First-principles data

crystal, system, functional, remark, calculated doping-induced band gap change between the host-like band edges [eV]
F-43m 3C-SiC with Sb impurities filling 3.12% of the C sites (N_Sb = 1.5×10²¹ cm⁻³), "periodic array of neutral dopants, at the undoped r2SCAN lattice, no spin-orbit coupling", HSE06 on r2SCAN geometries, this method missed its lab check, -0.589
SiGe (F-43m) with Pb on 3.12% of the Ge sites (7.3×10²⁰ cm⁻³), "ordered alloy, periodic array of neutral dopants, at the undoped r2SCAN lattice, no spin-orbit coupling", r²SCAN, the same calculation in HSE06 missed its lab check, -0.048
"zinc-blende SiC (3C, F-43m) containing 4.5×10²⁰ P atoms/cm³ in place of 0.926% of the Si atoms", "periodic array of neutral dopants, at the undoped r2SCAN lattice, no spin-orbit coupling", r²SCAN, the same calculation in HSE06 missed its lab check, -0.011
ZnO (P63mc) with S on 6.25% of the O sites (2.6×10²¹ cm⁻³), "periodic array of neutral dopants, at the undoped r2SCAN lattice, no spin-orbit coupling", TASK on r2SCAN geometries, the same calculation in HSE06 missed its lab check, -0.128
"Cl-doped β-Ga2O3 (C2/m, 5.56% of O sites substituted, 3.2×10²¹ cm⁻³)", "periodic array of neutral dopants, site beside 3 Ga (1 of them tetrahedral), at the undoped r2SCAN lattice, no spin-orbit coupling", r²SCAN, the same calculation in HSE06 missed its lab check, -0.024
rhombohedral InGaZnO4 (R3m) with Zr substituting for 11.1% of the Zn (1.4×10²¹ dopants per cm³), "crystal with Ga and Zn in separate layers, periodic array of neutral dopants, at the undoped r2SCAN lattice, no spin-orbit coupling", HSE06 on r2SCAN geometries, this method missed its lab check, -0.098
F-43m 3C-SiC with Ge impurities filling 3.12% of the Si sites (N_Ge = 1.5×10²¹ cm⁻³), "periodic array of neutral dopants, at the undoped r2SCAN lattice, no spin-orbit coupling", r²SCAN, the same calculation in HSE06 missed its lab check, 0.011
F-43m 3C-SiC with In impurities filling 3.7% of the C sites (N_In = 1.8×10²¹ cm⁻³), "periodic array of neutral dopants, at the undoped r2SCAN lattice, no spin-orbit coupling", LAK on r2SCAN geometries, not checked against measurements, 0.203
ZnO (P63mc) at a doping level of 2.6×10²¹ cm⁻³ (6.25% substitution of Zn by Ca), "periodic array of neutral dopants, at the undoped r2SCAN lattice, no spin-orbit coupling", r²SCAN, the same calculation in HSE06 missed its lab check, 0.169
rhombohedral InGaZnO4 (R3m) with Sn substituting for 25% of the Ga (3.1×10²¹ dopants per cm³), "crystal with Ga and Zn in separate layers, periodic array of neutral dopants, at the undoped r2SCAN lattice, no spin-orbit coupling", r²SCAN, the same calculation in HSE06 missed its lab check, -0.302
2H-stacked WS2 (P63/mmc) in which nitrogen substitutes for 2.08% of the sulfur atoms (impurity density 7.7×10²⁰ cm⁻³), "bulk layered crystal, periodic array of neutral dopants, at the undoped r2SCAN+rVV10 lattice, no spin-orbit coupling", r2SCAN on r2SCAN+rVV10 geometries, the same calculation in HSE06 missed its lab check, -0.104
SnO2 (P42/mnm) at a substitutional Hf doping level of 8.6×10²⁰/cm³ (3.12% of Sn positions), "periodic array of neutral dopants, at the undoped r2SCAN lattice, no spin-orbit coupling", r²SCAN, the same calculation in HSE06 missed its lab check, 0.117
2H-stacked MoSe2 (P63/mmc) in which vanadium substitutes for 3.12% of the molybdenum atoms (impurity density 5.0×10²⁰ cm⁻³), "bulk layered crystal, periodic array of neutral dopants, at the undoped r2SCAN+rVV10 lattice, no spin-orbit coupling", r2SCAN on r2SCAN+rVV10 geometries, the same calculation in HSE06 missed its lab check, -0.033
"zinc-blende SiC (3C, F-43m) containing 4.5×10²⁰ P atoms/cm³ in place of 0.926% of the C atoms", "periodic array of neutral dopants, at the undoped r2SCAN lattice, no spin-orbit coupling", r²SCAN, the same calculation in HSE06 missed its lab check, -0.033
"Sc-doped In2O3 (Ia-3, 6.25% of In sites substituted, 1.9×10²¹ cm⁻³)", "periodic array of neutral dopants, site beside 6 O, at the undoped r2SCAN lattice, site symmetry 2, no spin-orbit coupling", TASK on r2SCAN geometries, "the same calculation in HSE06 missed its lab check; another form is close in energy, and other methods may prefer it", 0.197
"Ge:Sn (Fd-3m, [Sn] = 2.0×10²⁰ cm⁻³, 0.463% of Ge sites)", "periodic array of neutral dopants, at the undoped r2SCAN lattice, no spin-orbit coupling, conduction band edge taken at L", r²SCAN, the same calculation in HSE06 missed its lab check; other states lie between the host-like edges; the band edge that is followed isn't the host's outermost in this method, 0.000
"Cl-doped In2O3 (Ia-3, 4.17% of O sites substituted, 1.9×10²¹ cm⁻³)", "periodic array of neutral dopants, at the undoped r2SCAN lattice, no spin-orbit coupling", HSE06 on r2SCAN geometries, this method missed its lab check, -0.124
"Br-doped β-Ga2O3 (C2/m, 5.56% of O sites substituted, 3.2×10²¹ cm⁻³)", "periodic array of neutral dopants, site beside 3 Ga (1 of them tetrahedral), at the undoped r2SCAN lattice, no spin-orbit coupling", LAK on r2SCAN geometries, the same calculation in HSE06 missed its lab check; forms that distort the whole host were lower, -0.232
rhombohedral InGaZnO4 (R3m) with Ce substituting for 25% of the In (3.1×10²¹ dopants per cm³), "crystal with Ga and Zn in separate layers, periodic array of neutral dopants, at the undoped r2SCAN lattice, no spin-orbit coupling", LAK on r2SCAN geometries, "the same calculation in HSE06 missed its lab check; dopant states pin the Fermi level, so the carrier count is an estimate", 0.319
rhombohedral InGaZnO4 (R3m) with La substituting for 25% of the In (3.1×10²¹ dopants per cm³), "crystal with Ga and Zn in separate layers, periodic array of neutral dopants, at the undoped r2SCAN lattice, no spin-orbit coupling", TASK on r2SCAN geometries, the same calculation in HSE06 missed its lab check, 0.321
bulk InAs (F-43m) in which 3.12% of the indium sites are occupied by zinc (impurity density 5.6×10²⁰ cm⁻³), "periodic array of neutral dopants, at the undoped r2SCAN+rVV10 lattice, no spin-orbit coupling", LAK on r2SCAN geometries, the same calculation in HSE06 missed its lab check, -0.007
"B-doped Si3Ge (P-4m2, 1.56% of Ge sites substituted, 1.9×10²⁰ cm⁻³)", "ordered alloy, periodic array of neutral dopants, at the undoped r2SCAN lattice, no spin-orbit coupling", LAK on r2SCAN geometries, the same calculation in HSE06 missed its lab check, -0.001
GaN (P63mc) at a doping level of 2.7×10²¹ cm⁻³ (6.25% substitution of Ga by Si), "periodic array of neutral dopants, at the undoped r2SCAN lattice, no spin-orbit coupling", LAK on r2SCAN geometries, the same calculation in HSE06 missed its lab check, -0.102
2H-stacked MoTe2 (P63/mmc) in which tantalum substitutes for 3.12% of the molybdenum atoms (impurity density 4.1×10²⁰ cm⁻³), "bulk layered crystal, periodic array of neutral dopants, at the undoped r2SCAN+rVV10 lattice, no spin-orbit coupling", LAK on r2SCAN+rVV10 geometries, the same calculation in HSE06 missed its lab check, -0.019
bulk SiGe (F-43m) in which 1.56% of the germanium sites are occupied by indium (impurity density 3.7×10²⁰ cm⁻³), "ordered alloy, periodic array of neutral dopants, at the undoped r2SCAN lattice, no spin-orbit coupling", TASK on r2SCAN geometries, the same calculation in HSE06 missed its lab check, -0.089
bulk InP (F-43m) in which 1.56% of the indium sites are occupied by cadmium (impurity density 3.1×10²⁰ cm⁻³), "periodic array of neutral dopants, at the undoped r2SCAN+rVV10 lattice, no spin-orbit coupling", r²SCAN, the same calculation in HSE06 missed its lab check, -0.023
F-43m InAs with [Ge_In] = 1.1×10²¹ cm⁻³ (6.25% of In sites), "periodic array of neutral dopants, at the undoped r2SCAN+rVV10 lattice, no spin-orbit coupling", TASK on r2SCAN geometries, the same calculation in HSE06 missed its lab check, -0.268
SnO2 (P42/mnm) at a substitutional W doping level of 5.7×10²⁰/cm³ (2.08% of Sn positions), "periodic array of neutral dopants, at the undoped r2SCAN lattice, no spin-orbit coupling", LAK on r2SCAN geometries, the same calculation in HSE06 missed its lab check, 0.052
"W-doped In2O3 (Ia-3, 6.25% of In sites substituted, 1.9×10²¹ cm⁻³)", "periodic array of neutral dopants, site beside 6 O, at the undoped r2SCAN lattice, site symmetry 2, no spin-orbit coupling", HSE06 on r2SCAN geometries, "this method missed its lab check; another form is close in energy, and other methods may prefer it", -0.019
GaAs (F-43m) with Mg on 3.7% of the Ga sites (8.1×10²⁰ cm⁻³), "periodic array of neutral dopants, at the undoped r2SCAN lattice, no spin-orbit coupling", r²SCAN, the same calculation in HSE06 missed its lab check, 0.003
β-Ga2O3 (C2/m) with Ti on 2.5% of the Ga sites (9.5×10²⁰ cm⁻³), "periodic array of neutral dopants, site beside 6 O, at the undoped r2SCAN lattice, no spin-orbit coupling", TASK on r2SCAN geometries, the same calculation in HSE06 missed its lab check; other states lie between the host-like edges, 0.089
bulk InP (F-43m) in which 3.12% of the phosphorus sites are occupied by sulfur (impurity density 6.1×10²⁰ cm⁻³), "periodic array of neutral dopants, at the undoped r2SCAN+rVV10 lattice, no spin-orbit coupling", LAK on r2SCAN geometries, the same calculation in HSE06 missed its lab check, -0.064